Simulation summary

HSE gives Ti2WZr [Fm-3m, no. 225] a calculated band gap of 0.00 eV.
GGA-PBEsol gives YAuS2 [R-3m] a calculated band gap of 1.65 eV.
HSEsol+SOC predicts that Fr2CsK3Cl6 [C2/m] has a calculated band gap of 5.70 eV.
HSE gives Au2BiIn [Pm, no. 6] (at 4 gigapascals) (remark: doubtful: it relaxed to a cell whose proportions differ from the given one's by over 8%) a calculated band gap of 0.00 eV.
B3PW91 predicts that Ga2AlP2As [I-4m2] has a calculated band gap of 2.58 eV.
HSE gives GeHfMo [Pnma, no. 62] ((010) in-plane biaxial strain of -0.5%) a calculated band gap of 0.00 eV.
r2SCAN50 gives Au3CsSe2 [P-3m1, no. 164] a calculated band gap of 5.36 eV.
r²SCAN predicts that Ag2AuSn [I-4m2, no. 119] has a calculated band gap of 0.00 eV.